DFT results

2H-copper scandium oxide in P63/mmc
functional: r²SCAN's bands and phonons, by Fröhlich's formula
Fröhlich parameter max(αe, αh) with r²SCAN phonons: 3.4